Computed values

Cd at the Al position (4-fold site) in SrAl (Cmcm) (1 in every 16 substituted) was studied in PBEsol, where its DOS near EF (about ±0.4 eV) equals 0.724 states/eV per atom.
Within SCAN, Nb2Mo7W5 (Pm) is found to have a DOS near EF (about ±0.4 eV) of 0.453 states/eV per atom.
Co at the Ni position (next to 4 Fe, 4 Ni and 4 Pt) in Fe3Pt2Pd2Ni3 (P4mm) (Co doping level: 16.7%) was studied in PBEsol, where its DOS near EF (about ±0.4 eV) equals 1.063 states/eV per atom, its spin polarization ratio near the Fermi energy equals -46.75 % and its maximum local spin moment equals 2.987 μB.
Within vdW-DF3-opt1, TiMoCu (P4/nmm) is found to have a DOS near EF (about ±0.4 eV) of 0.597 states/eV per atom.
Within PBEsol, FeRuPd6Ni4 (C2/m) (remark: doubtful: it relaxed to a cell whose proportions differ from the given one's by over 8%) is found to have a DOS near EF (about ±0.4 eV) of 1.262 states/eV per atom, a spin polarization ratio near the Fermi energy of -33.44 %, a VRH shear modulus G of 86.31 GPa, a Young's modulus (Voigt–Reuss–Hill average) of 226.9 GPa, a max. Γ phonon freq. (computed cell) of 269.4 cm⁻¹ and a maximum local spin moment of 3.257 μB.
Mo4NiCuAl10 (Pmmm) was studied in r2SCAN+rVV10, where its DOS near EF (about ±0.4 eV) equals 0.420 states/eV per atom.
Within r2SCAN, BaLaSi2 (Cmcm) is found to have a DOS near EF (about ±0.4 eV) of 0.650 states/eV per atom.
Within SOGGA, a neutral Sn vacancy in Mg2Au4Sn (C2/m) (42-atom cell) is found to have a DOS near EF (about ±0.4 eV) of 0.308 states/eV per atom.
Within PBEsol, BaIrF6 (R-3m) is found to have a DOS near EF (about ±0.4 eV) of 0.640 states/eV per atom, a spin polarization ratio near the Fermi energy of -59.10 % and a maximum local spin moment of 0.550 μB.
Within HSE06+D3(BJ), Zr3TiSeTe7 (P3m1) is found to have a DOS near EF (about ±0.4 eV) of 0.265 states/eV per atom.
Within WC, O substituting for F in KFeF3 (Pm-3m) (16.7% O) is found to have a DOS near EF (about ±0.4 eV) of 0.510 states/eV per atom, a spin polarization ratio near the Fermi energy of -78.36 %, a net spin magnetic moment per cell of 8.833 μB and a maximum local spin moment of 3.651 μB.
N at the C position (next to 3 Hf and 3 Ti) in Hf3TiC2S2 (P3m1) (1 in every 8 substituted) was studied in r2SCAN+SOC, where its DOS near EF (about ±0.4 eV) equals 0.257 states/eV per atom.
A neutral Ir vacancy (site 3 of 5) in ScHf3Ir12 (P4/mmm) (32-atom cell) was studied in r2SCAN, where its DOS near EF (about ±0.4 eV) equals 0.797 states/eV per atom.
Li at the Si position in Hf5Si3 (P63/mcm) (1 in every 12 substituted) was studied in r2SCAN, where its DOS near EF (about ±0.4 eV) equals 0.492 states/eV per atom.
Within PBEsol, S substituting for P (site 1 of 4) in CrSi4P4 (P1) (1 in 16) is found to have a DOS near EF (about ±0.4 eV) of 0.245 states/eV per atom, a net spin magnetic moment per cell of 7 μB and a maximum local spin moment of 1.809 μB.
Ag at the In position (8-fold site) in IrIn3 (P42/mnm) (1 in every 24 substituted) was studied in r2SCAN+SOC, where its DOS near EF (about ±0.4 eV) equals 0.320 states/eV per atom.